Simulation summary

Q: What does RPBE//rev-vdW-DF2 give for Al(C2H5)3 adsorbed on Al/Sc-terminated Al3Sc(111) precovered with 2.5 (MeCp) per nm² (2.03 nm² cell) (remark: the same calculation in rev-vdW-DF2 missed its lab check on clean surfaces; the surface itself rearranges; may include a further rebuilding of the surface; the clean surface's cell may differ in width; it binds differently on the clean surface)?
A: The change in adsorption energy relative to the clean surface (positive = weaker binding) is 0.39 eV.

Task: estimate the RPBE//rev-vdW-DF2 result for the HI adsorbate on a tetragonal WSi2(112) slab with Si termination and a pre-existing I adlayer of 6.4 atoms nm⁻² (periodic surface cell of 1.24 square nanometres) (remark: the same calculation in rev-vdW-DF2 missed its lab check on clean surfaces; the surface itself rearranges; an adsorbed state may be short-lived).
Answer: change in adsorption energy relative to the clean surface (positive = weaker binding) 0.04 eV